First-principles data

1. hexagonal HfSeTe (space group #186): r2SCAN+D3(BJ) density 7.463 g/cm³, mean distance to the nearest neighbour 2.740 Å, lattice constant a 3.867 Å, lattice constant c 13.23 Å, mean distance from the Hf site to its 6 nearest neighbours 2.776 Å
2. tetragonal NbPtSi (space group #129): r²SCAN density 11.27 g/cm³, mean distance to the nearest neighbour 2.514 Å, lattice constant a 3.752 Å, lattice constant c 6.615 Å, mean distance from the Pt site to its 12 nearest neighbours 2.737 Å
3. YMn2Zn (space group R3m): GGA-PBEsol density 6.624 g/cm³, mean distance to the nearest neighbour 2.488 Å, lattice constant a 3.909 Å, lattice constant c 15.02 Å, mean distance from the Mn site to its 6 nearest neighbours 2.365 Å
4. rhombohedral RbTlSe (space group #160): r²SCAN density 5.428 g/cm³, mean distance to the nearest neighbour 3.115 Å, lattice constant a 4.581 Å, lattice constant c 18.62 Å, mean distance from the Se site to its 6 nearest neighbours 3.175 Å
5. tetragonal Mg<sub>2</sub>Y<sub>2</sub>HgAu<sub>3</sub> (space group #107): r²SCAN density 10.09 g/cm³, mean distance to the nearest neighbour 2.949 Å, lattice constant a 4.866 Å, lattice constant c 14.15 Å, mean distance from the Hg site to its 9 nearest neighbours 3.061 Å
6. tetragonal ZrVGa (space group #139): r²SCAN density 6.832 g/cm³, mean distance to the nearest neighbour 2.672 Å, lattice constant a 3.727 Å, lattice constant c 14.83 Å, mean distance from the Ga site to its 9 nearest neighbours 2.716 Å
7. orthorhombic ZrAlB<sub>4</sub> (space group #47), 1/1 superlattice: r²SCAN density 4.752 g/cm³, mean distance to the nearest neighbour 1.985 Å, lattice constant a 3.104 Å, lattice constant b 3.422 Å, lattice constant c 5.312 Å, mean distance from Zr to its 12 nearest neighbours 2.486 Å
8. triclinic Ba<sub>4</sub>Bi<sub>3</sub>SbO<sub>10</sub> (space group #1): r²SCAN density 7.190 g/cm³, mean distance to the nearest neighbour 2.176 Å, lattice constant a 6.132 Å, lattice constant b 7.364 Å, lattice constant c 7.543 Å, mean distance from Bi to its 4 nearest neighbours 2.227 Å
9. monoclinic Ba<sub>2</sub>Co<sub>3</sub>IrCu<sub>2</sub> (space group #6): r²SCAN density 7.615 g/cm³, mean distance to the nearest neighbour 2.561 Å, lattice constant a 6.082 Å, lattice constant b 4.178 Å, lattice constant c 7.211 Å, β of the conventional cell 113.5 °
10. Ti8Mo2NiPt (space group I4/mmm): r²SCAN density 7.313 g/cm³, mean distance to the nearest neighbour 2.687 Å, lattice constant a 4.447 Å, lattice constant c 19.02 Å, mean distance from Ni to its 8 nearest neighbours 2.686 Å, mean distance from Pt to its 8 nearest neighbours 2.686 Å
11. monoclinic KBaGaO<sub>3</sub> (space group #12): HSE density 4.168 g/cm³, mean distance to the nearest neighbour 2.054 Å, lattice constant a 11.19 Å, lattice constant b 6.302 Å, lattice constant c 6.893 Å, β of the conventional cell 105.4 °
12. TaZnRhAl (space group F-43m): r²SCAN density 10.45 g/cm³, mean distance to the nearest neighbour 2.688 Å, lattice constant a 6.208 Å, mean distance from the Zn site to its 12 nearest neighbours 2.827 Å
13. monoclinic InB<sub>3</sub>P<sub>2</sub>Sb<sub>2</sub> (space group #5): r²SCAN density 5.293 g/cm³, mean distance to the nearest neighbour 2.137 Å, lattice constant a 11.36 Å, lattice constant b 5.247 Å, lattice constant c 5.285 Å, β of the conventional cell 115.6 °
14. scheelite-type HfSiO4 (space group I41/a): r²SCAN density 7.712 g/cm³, mean distance to the nearest neighbour 1.730 Å, lattice constant a 4.720 Å, lattice constant c 10.46 Å, mean distance from the Si site to its 4 nearest neighbours 1.649 Å [lab value: density 7.76 g/cm³ (scheelite type), a = 4.719, c = 10.433 Å (scheelite type)]
15. cubic CdO2 (space group Pa-3): HSE density 6.377 g/cm³, mean distance to the nearest neighbour 1.744 Å, lattice constant a 5.318 Å, mean distance from Cd to its 6 nearest neighbours 2.316 Å [lab value: a = 5.27 Å (pyrite type)]
16. orthorhombic Sc<sub>3</sub>In<sub>2</sub>GaN<sub>6</sub> (space group #38): HSE density 6.258 g/cm³, mean distance to the nearest neighbour 2.172 Å, lattice constant a 4.522 Å, lattice constant b 4.526 Å, lattice constant c 13.44 Å, mean distance from the Ga site to its 6 nearest neighbours 2.214 Å
17. rhombohedral YAl<sub>2</sub>InO<sub>6</sub> (space group #148): r²SCAN density 4.849 g/cm³, mean distance to the nearest neighbour 1.936 Å, lattice constant a 5.226 Å, lattice constant c 15.36 Å, mean distance from the In site to its 6 nearest neighbours 2.179 Å
18. orthorhombic BaLaCuS<sub>3</sub> (space group #63): HSE density 4.772 g/cm³, mean distance to the nearest neighbour 2.593 Å, lattice constant a 4.152 Å, lattice constant b 13.54 Å, lattice constant c 10.80 Å, mean distance from the Cu site to its 4 nearest neighbours 2.414 Å
19. triclinic CaZrPbO<sub>5</sub> (space group #2): r²SCAN density 6.133 g/cm³, mean distance to the nearest neighbour 2.113 Å, lattice constant a 5.524 Å, lattice constant b 6.347 Å, lattice constant c 7.617 Å, mean distance from Pb to its 4 nearest neighbours 2.104 Å
20. orthorhombic WMoRhRu (space group #47): r²SCAN density 13.76 g/cm³, mean distance to the nearest neighbour 2.733 Å, lattice constant a 3.827 Å, lattice constant b 3.903 Å, lattice constant c 3.909 Å, mean distance from the Ru site to its 12 nearest neighbours 2.743 Å
21. CdHgZn2Te4 (space group P-42m): HSE density 6.180 g/cm³, mean distance to the nearest neighbour 2.717 Å, lattice constant a 6.335 Å, lattice constant c 6.388 Å, mean distance from Te to its 4 nearest neighbours 2.753 Å
22. tetragonal BaMgZrSe<sub>4</sub> (space group #125): r²SCAN density 4.138 g/cm³, mean distance to the nearest neighbour 2.681 Å, lattice constant a 8.280 Å, lattice constant c 6.658 Å, mean distance from the Zr site to its 4 nearest neighbours 2.535 Å
23. Zr2SSe2Te (space group P3m1): r2SCAN+D3(BJ) density 5.234 g/cm³, mean distance to the nearest neighbour 2.681 Å, lattice constant a 3.804 Å, lattice constant c 12.66 Å, mean distance from the Zr site to its 6 nearest neighbours 2.712 Å
24. orthorhombic SnBi<sub>3</sub> (space group #25): GGA-PBEsol density 9.757 g/cm³, mean distance to the nearest neighbour 3.147 Å, lattice constant a 4.580 Å, lattice constant b 6.179 Å, lattice constant c 4.484 Å, mean distance from the Bi site to its first shell of neighbours 3.193 Å
25. ScRhPdCd (space group F-43m): r²SCAN density 9.137 g/cm³, mean distance to the nearest neighbour 2.787 Å, lattice constant a 6.436 Å, mean distance from the Pd site to its 8 nearest neighbours 2.787 Å
26. tetragonal Rb<sub>2</sub>GaAlO<sub>4</sub> (space group #82): r²SCAN density 4.324 g/cm³, mean distance to the nearest neighbour 2.058 Å, lattice constant a 5.692 Å, lattice constant c 7.864 Å, mean distance from the Rb site to its 4 nearest neighbours 2.906 Å
27. LaHgAsO (space group P4/nmm): HSE density 8.600 g/cm³, mean distance to the nearest neighbour 2.600 Å, lattice constant a 4.243 Å, lattice constant c 9.233 Å, mean distance from the Hg site to its 8 nearest neighbours 2.895 Å
28. hexagonal BaMgOPo (space group #186): r²SCAN density 5.617 g/cm³, mean distance to the nearest neighbour 2.333 Å, lattice constant a 4.464 Å, lattice constant c 13.25 Å, mean distance from the Mg site to its first shell of neighbours 1.894 Å
29. triclinic CuAgIn<sub>2</sub>S<sub>2</sub>Se<sub>2</sub> (space group #1): HSE density 5.228 g/cm³, mean distance to the nearest neighbour 2.438 Å, lattice constant a 5.841 Å, lattice constant b 5.846 Å, lattice constant c 7.097 Å, mean distance from Ag to its 4 nearest neighbours 2.608 Å
30. orthorhombic ScAl<sub>2</sub>N<sub>3</sub> (space group #44): r²SCAN density 3.341 g/cm³, mean distance to the nearest neighbour 1.924 Å, lattice constant a 3.191 Å, lattice constant b 9.699 Å, lattice constant c 4.527 Å, mean distance from the Al site to its 4 nearest neighbours 1.907 Å
31. LiMgBO3 (space group P-1): r²SCAN density 2.625 g/cm³, mean distance to the nearest neighbour 1.568 Å, lattice constant a 5.052 Å, lattice constant b 5.134 Å, lattice constant c 5.752 Å, mean distance from the Mg site to its 5 nearest neighbours 2.050 Å
32. tetragonal PbGeP<sub>2</sub> (space group #122): r²SCAN density 5.924 g/cm³, mean distance to the nearest neighbour 2.482 Å, lattice constant a 6.774 Å, lattice constant c 8.352 Å, mean distance from Pb to its 4 nearest neighbours 2.955 Å